Simulation summary

| Formula | Case | Method | Initial H-Cl bond length within the group [Å] | H-Cl distance at its nearest contact with the surface (before the kick) [Å] | Initial net Bader charge of the group [e] | pre-kick Bader charge of the kicked H [e] |
|---|---|---|---|---|---|---|
| low-cristobalite SiO$_2$(101) with 4.9 single silanol groups per nm², then 4.9 HCl per nm² added | recoil ejection of HCl from the surface, centre-of-mass kick of HCl away from the surface along its normal, not covalently bonded, H lying 0.34 Å below the highest atom, 1.63 nm² cell, 0 K | DFT (r2SCAN) | 1.34 | 1.98 | -0.05 | 0.41 |